| Crystal | System | Method | Remark | Computed thin-slab band gap including surface states with the products adsorbed [eV] |
|---|---|---|---|---|
| a-Si₃N₄ surface model with 4.3 NH₂ sites and 4.3 NH sites per nm² | etch step (*N)2(*NH)Si(NH2) + HF(g) → (*N)(*NH)SiF(NH2) + *NH (HF breaking the Si-N back bond (to *N), with a neighbouring group of the surface as the proton's relay), at the Si that starts bonded to N at 1.71, N at 1.71, N at 1.81 and N at 1.85 Å, whose 1.85 Å bond breaks, 1.16 nm² cell | HSE06-D3(BJ)//r2SCAN+rVV10 | its edge-sharing tetrahedra may be unusually reactive; one patch of a glass that a learned potential made; one site of one small amorphous model; the surface is metastable, as it has a lower form | 4.52 |